Within RPBE//r2SCAN+rVV10, the ligand transfer F* + GeCl4 → Cl* + GeFCl3, which hands Cl to a top Al atom (originally bonded to 2 O and 2 F) on fluorinated (0001)-oriented alpha-phase Al2O3, fluorine areal density 10.2×10¹⁴ cm⁻² (1.37 nm^2 surface supercell) (remark: r2SCAN+rVV10 missed its lab check on barriers; the starting site has a lower form) is found to have an activation barrier (from the adsorbed state) of 0.44 eV, a transition-state energy (relative to the separated reactants) of 0.99 eV and a reverse barrier (from the adsorbed products) of 0.22 eV.